DFT results

Ho5BTe4 (C2/m) by r²SCAN → density 8.33 g/cm³, energy above competing phases 3 meV/atom, states at Fermi level 0.34 per eV per atom
Ru3Mo (P-6m2) by LDA → density 12.21 g/cm³, energy above competing phases 103 meV/atom, states at Fermi level 0.96 per eV per atom
AlSiCN (P3m1) by r²SCAN → formation energy -0.93 eV per atom
Fe2TlNa3O6 (C2/m) by r2SCAN+U → bulk modulus 112 GPa
HfZnN2 (P3m1) by an optimally tuned hybrid (PBE-based) → tuned share of exact exchange at short range 19.2 %, spread of the Wannier function that it's tuned on 1.79 Å²
(041)-oriented Ta2ZrC surface (Cmmm) by r2SCAN+rVV10 → work function 3.27 eV
SnZnAg2Te2S2 (Fmm2) by r2SCAN+rVV10 → formation energy -0.30 eV per atom
ZnRh5Zr2B2 (P4/mbm) by r²SCAN → density 9.72 g/cm³, energy above competing phases 1 meV/atom, cohesive energy 6.08 eV/atom, states at Fermi level 0.28 per eV per atom
Gd5Te7 (C2/m) by r²SCAN → density 7.01 g/cm³, energy above competing phases 19 meV/atom, cohesive energy 4.63 eV/atom, states at Fermi level 0.20 per eV per atom
(100)-oriented Cu2TlTe3 surface (Cc) by r2SCAN+rVV10 → surface energy 0.48 J/m²
(041)-oriented Sn2IrCa surface (Cmcm) by r²SCAN → work function 3.69 eV
Al3LaGe3 (R-3) by r2SCAN+rVV10 → magnetic moment 0.00 μB per atom